Computed values

- Mg3Cd2ZnSe6 in P3m1: PET-OMat-S (machine-learned potential) lowest optical phonon at the zone centre (negative if imaginary) 25.14 cm⁻¹
- CS2 in Cmce: PET-OMAD-S+D3(BJ) (machine-learned potential) (remark: doubtful: it relaxed to a cell whose proportions differ from the given one's by over 8%) lowest optical phonon at the zone centre (negative if imaginary) 43.62 cm⁻¹
- nickeline (NiAs), +2.25% biaxial strain in the (0001) plane: r²SCAN lowest optical phonon at the zone centre (negative if imaginary) 84.97 cm⁻¹
- FeNi4In5 in P4/mmm: MACE-MPA-0 (machine-learned potential) lowest optical phonon at the zone centre (negative if imaginary) 49.23 cm⁻¹
- Y3NbO7 in Cmcm: MACE-MPA-0 (machine-learned potential) lowest optical phonon at the zone centre (negative if imaginary) -101.6 cm⁻¹
- Cd3Hg3S2Te4 in P3m1: r²SCAN lowest optical phonon at the zone centre (negative if imaginary) 15.47 cm⁻¹
- Nb2S5 in C2/m: MACE-MPA-0 (machine-learned potential) lowest optical phonon at the zone centre (negative if imaginary) -112.7 cm⁻¹
- HgZnSeTe in Pmn2_1: Stillinger-Weber (force field) lowest optical phonon at the zone centre (negative if imaginary) 41.81 cm⁻¹
- Hf2ZrN in Cmmm: PBEsol lowest optical phonon at the zone centre (negative if imaginary) 119.6 cm⁻¹
- MoIr8 in I4/mmm: GFN1-xTB (tight binding) lowest optical phonon at the zone centre (negative if imaginary) 23.66 cm⁻¹
- LiZnGe in P6_3/mmc: PET-OMAD-S (machine-learned potential) lowest optical phonon at the zone centre (negative if imaginary) -52.68 cm⁻¹
- In2GaAl2As5 in I-4m2: PET-OMAD-S (machine-learned potential) lowest optical phonon at the zone centre (negative if imaginary) 43.62 cm⁻¹